With DFT (LDA), we obtain for the tetragonal polymorph of ZrO$_2$ (P42/nmc) with 6.25% of its cation sites taken by La and 6.25% by Nb (polar-phase (001) in-plane lattice, ε$_∥$ = -2%, this phase in its lowest-energy epitaxial orientation, single quasirandom Zr$_{28}$La$_2$Nb$_2$O$_{64}$ supercell) (remark: the same calculation in r2SCAN+rVV10 missed its lab check) a mean static k value at fixed strain of 36.8, a static ε$_r$ normal to the film (constant strain, C$_4$ axis along the film normal) of 27.7, a smallest principal static relative permittivity, strain-clamped of 27.6, an intermediate principal value of the clamped static dielectric tensor of 32.2 and a highest principal component of the static clamped-strain permittivity of 50.7.
Calculations on ZrO$_2$ (polar orthorhombic Pca2₁) doped with Bi on 12.5% of the cation sublattice and charge-balanced by vacancies on 3.12% of O sites (0 GPa, Zr$_{28}$Bi$_4$O$_{62}$ quasirandom supercell, single configuration) with r2SCAN+rVV10 yield a mean static k value at fixed strain of 28.3, a low-frequency dielectric constant along [100], the long axis, at constant strain of 23.5, a static dielectric constant along b at fixed strain of 28.9 and a static dielectric constant along the polar c axis at fixed strain of 32.6.
With DFT-r2SCAN, we obtain for cation-codoped polar orthorhombic Hf$_{0.5}$Zr$_{0.5}$O$_2$ containing La (6.25% of cation sites) and Ta (6.25% of cation sites) ((001) film, -2% biaxial strain, one Hf$_{14}$Zr$_{14}$La$_2$Ta$_2$O$_{64}$ SQS) (remark: not checked against measurements) a mean static k value at fixed strain of 23.9, an out-of-plane static relative permittivity of the film, strain-clamped of 25.8, a ⟨ε$_∞$⟩ of 4.92, a low-frequency dielectric constant along [100], the long axis, at constant strain of 20.6, a static dielectric constant along b at fixed strain of 25.3 and a static dielectric constant along the polar c axis at fixed strain of 25.8.
Calculations on ferroelectric HfO$_2$ (space group Pca2_1) doped with yttrium at 12.5% of the cation sites in clusters of neighboring atoms and compensated by vacancies at 3.12% of the oxygen sites (fully relaxed Hf$_{28}$Y$_4$O$_{62}$ supercell) with DFT-PBEsol yield a mean static k value at fixed strain of 26.0, a low-frequency dielectric constant along [100], the long axis, at constant strain of 21.7, a static dielectric constant along b at fixed strain of 25.2 and a static dielectric constant along the polar c axis at fixed strain of 31.1.
With DFT-PBEsol, we obtain for Al-substituted rutile TiO$_2$ (12-f.u. supercell, 4 Al_Ti, 2 oxygen vacancies) (one quasi-random cell, stress-free, space group Pm, the ideal rutile cell's axes a ≤ b, single domain at 0 K and fixed strain) (remark: the same calculation in r2SCAN+rVV10 missed its lab check; undoped rutile TiO2 comes out much too soft) a mean static relative permittivity of 42.0, a static ε$_r$ (E ∥ a) of 44.6, a static relative permittivity along the b axis of 44.6 and a static dielectric constant along c of 36.8.
Calculations on aluminum and niobium co-doped HfO$_2$, monoclinic P21/c polymorph, 12.5% and 12.5% of cation sites respectively (0 GPa, Hf$_{24}$Al$_4$Nb$_4$O$_{64}$ quasirandom supercell, single configuration) with r2SCAN+rVV10 yield a mean static k value at fixed strain of 19.1, a smallest principal static relative permittivity, strain-clamped of 15.8, an intermediate principal value of the clamped static dielectric tensor of 19.9 and a highest principal component of the static clamped-strain permittivity of 21.6.
Calculations on polar orthorhombic (Pca21) ZrO2 with Ce on 25% of the cation sites (stress-free, one quasi-random Zr24Ce8O64 cell) with r2SCAN+rVV10 (remark: the polar phase is strongly distorted) yield a mean static k value at fixed strain of 35.9, a low-frequency dielectric constant along [100], the long axis, at constant strain of 25.3, a static dielectric constant along b at fixed strain of 31.9 and a static dielectric constant along the polar c axis at fixed strain of 50.5.
With DFT-r2SCAN, we obtain for polar orthorhombic (Pca21) Hf0.5Zr0.5O2 with Mg on 3.12% of the cation sites and compensating vacancies on 1.56% of the O sites ((001) film at -2% biaxial strain, one quasi-random Zr16Hf15MgO63 cell) (remark: not checked against measurements) a mean static k value at fixed strain of 22.1, an out-of-plane static relative permittivity of the film, strain-clamped of 24.6, a ⟨ε$_∞$⟩ of 4.82, a low-frequency dielectric constant along [100], the long axis, at constant strain of 19.0, a static dielectric constant along b at fixed strain of 22.6 and a static dielectric constant along the polar c axis at fixed strain of 24.6.
With DFT-PBEsol, we obtain for cation–anion co-doped tetragonal ZrO$_2$ (P42/nmc) with Ga on 3.12% of cation sites and F on 1.56% of anion sites (0 GPa, Zr$_{31}$GaO$_{63}$F quasirandom supercell, single configuration) (remark: the same calculation in r2SCAN+rVV10 missed its lab check) a mean static k value at fixed strain of 52.7, a smallest principal static relative permittivity, strain-clamped of 19.5, an intermediate principal value of the clamped static dielectric tensor of 67.7 and a highest principal component of the static clamped-strain permittivity of 70.9.
Calculations on HfO$_2$ (polar orthorhombic Pca2₁) doped with Zn on 9.38% of the cation sublattice and charge-balanced by vacancies on 4.69% of O sites (0 GPa, Hf$_{29}$Zn$_3$O$_{61}$ quasirandom supercell, single configuration) with DFT-r2SCAN yield a mean static k value at fixed strain of 22.3, a low-frequency dielectric constant along [100], the long axis, at constant strain of 19.5, a static dielectric constant along b at fixed strain of 23.6 and a static dielectric constant along the polar c axis at fixed strain of 23.9.
With DFT-PBEsol, we obtain for Pca2₁ Hf$_{0.5}$Zr$_{0.5}$O$_2$ with 6.25% Y on cation sites and 3.12% F on anion sites (0 GPa, Hf$_{15}$Zr$_{15}$Y$_2$O$_{62}$F$_2$ quasirandom supercell, single configuration) a mean static k value at fixed strain of 23.7, a low-frequency dielectric constant along [100], the long axis, at constant strain of 20.8, a static dielectric constant along b at fixed strain of 25.7 and a static dielectric constant along the polar c axis at fixed strain of 24.6.
With DFT (LDA), we obtain for Ca$_2$ZrO$_4$ in the Ruddlesden-Popper structure ((001) film at 0% biaxial strain, space group Pbca, the ideal Ruddlesden-Popper cell's axes a ≤ b, single domain at 0 K and fixed strain) (remark: not checked against measurements) a mean static relative permittivity of 20.7, an out-of-plane static dielectric constant of 15.0, a static ε$_r$ (E ∥ a) of 23.6, a static relative permittivity along the b axis of 23.6 and a static dielectric constant along c of 15.0.
With DFT (LDA), we obtain for tetragonal (P42/nmc) Hf0.5Zr0.5O2 with Y on 12.5% of the cation sites and compensating vacancies on 3.12% of the O sites (clamped to the polar phase's (111) plane at +2% biaxial strain, in its own lowest orientation, one quasi-random Hf14Zr14Y4O62 cell) (remark: the same calculation in r2SCAN+rVV10 missed its lab check; the tetragonal cell is distorted, and is tetragonal only on average) a mean static k value at fixed strain of 31.1, a strain-clamped static relative permittivity normal to the film, c axis at about 55° to the normal of 23.5, a smallest principal static relative permittivity, strain-clamped of 22.3, an intermediate principal value of the clamped static dielectric tensor of 28.0 and a highest principal component of the static clamped-strain permittivity of 42.9.
Calculations on cation–anion co-doped tetragonal Hf$_{0.5}$Zr$_{0.5}$O$_2$ (P42/nmc) with Nb on 12.5% of cation sites and N on 6.25% of anion sites (0 GPa, Hf$_{14}$Zr$_{14}$Nb$_4$O$_{60}$N$_4$ quasirandom supercell, single configuration) with DFT-PBEsol (remark: the same calculation in r2SCAN+rVV10 missed its lab check; the tetragonal cell is distorted, and is tetragonal only on average) yield a mean static k value at fixed strain of 37.1, a smallest principal static relative permittivity, strain-clamped of 20.4, an intermediate principal value of the clamped static dielectric tensor of 43.4 and a highest principal component of the static clamped-strain permittivity of 47.5.
Calculations on tetragonal (P42/nmc) ZrO2 with uncompensated vacancies on 3.12% of the O sites (clamped to the polar phase's (001) plane at 0% biaxial strain, in its own lowest orientation, Zr32O62 cell) with DFT (LDA) (remark: the same calculation in r2SCAN+rVV10 missed its lab check) yield a mean static k value at fixed strain of 46.5, a zero-frequency out-of-plane permittivity, strain-clamped, with in-plane fourfold axis of 59.7, a smallest principal static relative permittivity, strain-clamped of 19.9, an intermediate principal value of the clamped static dielectric tensor of 58.5 and a highest principal component of the static clamped-strain permittivity of 61.1.
With DFT-r2SCAN, we obtain for the tetragonal polymorph of Hf$_{0.5}$Zr$_{0.5}$O$_2$ (P42/nmc) with 12.5% of its cation sites taken by In and 12.5% by Nb (0 GPa, Hf$_{12}$Zr$_{12}$In$_4$Nb$_4$O$_{64}$ quasirandom supercell, single configuration) (remark: the same calculation in r2SCAN+rVV10 missed its lab check; the tetragonal cell is distorted, and is tetragonal only on average; the cell is held, and may deform if free; linear only in small fields; functionals disagree widely) a mean static k value at fixed strain of 63.9, a smallest principal static relative permittivity, strain-clamped of 18.5, an intermediate principal value of the clamped static dielectric tensor of 70.1 and a highest principal component of the static clamped-strain permittivity of 103.1.